DFT results

Ga2Al2GeO8 (C2/m), at 600 K
functional: r2SCAN
lattice thermal conductivity κ_L of an individual 100 nm crystallite along the a axis: 3.7 W/m·K
intragranular κ_lat along the b axis (grain size 100 nm): 12 W/m·K
c-axis κ_ph within one 100 nm crystallite: 4.8 W/m·K

ErKO2 (R-3m), at 600 K
functional: r2SCAN
lattice thermal conductivity κ_L of an individual 100 nm crystallite along the a axis: 4.7 W/m·K
intragranular κ_lat along the b axis (grain size 100 nm): 4.7 W/m·K
c-axis κ_ph within one 100 nm crystallite: 1.5 W/m·K

Cu2MnGeS4 (I-42m), at 600 K
functional: r2SCAN
lattice thermal conductivity κ_L of an individual 100 nm crystallite along the a axis: 2.0 W/m·K
intragranular κ_lat along the b axis (grain size 100 nm): 2.0 W/m·K
c-axis κ_ph within one 100 nm crystallite: 1.7 W/m·K

Hf5Te4 (I4/m), at 600 K
functional: r2SCAN
remark: metallic, and in good metals electrons carry most of the heat; by PBEsol, their part is 12 W/(m K) at 300 K; the lattice part leaves out scattering by electrons, so may be too high
lattice thermal conductivity κ_L of an individual 100 nm crystallite along the a axis: 1.2 W/m·K
intragranular κ_lat along the b axis (grain size 100 nm): 1.2 W/m·K
c-axis κ_ph within one 100 nm crystallite: 1.9 W/m·K